At the r2SCAN meta-GGA level, an O atom (bonded to 1 In, 1 Ga and 1 Zn; 3.03 Å from the defect) at an O vacancy (charge 0; the missing O was bonded to 2 In and 1 Zn; nearest metals In at 1.7 Å, In at 2.0 Å, Zn at 2.6 Å, Ga at 3.4 Å and Ga at 3.7 Å) in amorphous InGaZnO4 (remark: such values missed their lab check; a learned potential made the glass) shows an electric quadrupole coupling constant C_Q of the O-17 nucleus of 5.11 MHz and a quadrupolar asymmetry of 0.36. At the LAK on r²SCAN geometries level, an O atom (bonded to 1 Ga and 2 Zn; 3.35 Å from the defect) at an O vacancy holding one H (charge -1; as H on metal; the missing O was bonded to 1 In, 1 Ga and 2 Zn; nearest metals Zn at 1.9 Å, Zn at 1.9 Å, In at 2.5 Å, Ga at 2.9 Å and In at 3.4 Å) in amorphous In-Ga-Zn oxide (In:Ga:Zn = 1:1:2) (remark: such values missed their lab check; a learned potential made the glass; it may ionize in a larger cell; metals trap two of the electrons, and in HSE06 such forms are almost never as stable as charge +1; includes a lasting rearrangement of the glass) shows an electric quadrupole coupling constant C_Q of the O-17 nucleus of -2.84 MHz.